First-principles data

crystal & system & method & remark & result \\
\hline
the gas-phase reaction Zr(NMe2)3(NiPr2) → Zr(NHiPr)(NMe2)3 + propene & - & ωB97M-V//PBE0-D3(BJ) & not checked against measurements & ΔH^‡(298 K), single step 275.9 kJ mol⁻¹; one-step activation free energy at 298 K and 1 bar 279 kJ mol⁻¹; one-step activation free energy at 500 K and 1 bar 281 kJ mol⁻¹; one-step activation free energy at 700 K and 1 bar 282 kJ mol⁻¹ \\
Fe(CO)⁺ formation via neutral loss of CO from Fe(CO)$_2$⁺ in the gas phase & - & ωB97M-V//ωB97X-D3(BJ) & not checked against measurements; unsure, as CCSD(T) disagrees & reaction energy for dissociation at 0 K 1.47 eV \\
ZnO (space group P63mc) doped with 2.6×10²¹ cm⁻³ I (6.25% of the O sublattice) & periodic dopants in the neutral charge state, lattice vectors of the r2SCAN-relaxed undoped host, spin-orbit effects omitted & HSE06 on r²SCAN geometries & this method missed its lab check & rigid-band optical mass m*$_{opt}$ along c of the undoped crystal at matched electron density 0.538 m_e; in-plane (⊥ c) electron optical mass for the rigid-band host at equal carrier concentration 0.557 m_e \\
bare W(110) & Mo(CO)6 adsorbed on a full inhibitor layer of CF3COOH (bound by CF3COOH → C2OF3* + O* + ½ H2; 3.4 per nm²), 1.48 nm² cell, gas at 10 Pa & transition-state theory on r²SCAN+rVV10 & not checked against measurements; with estimated vibrations & base-10 logarithm of the equilibrium fractional coverage of the intact adsorbate at 250 °C, without reactions -10.1 \\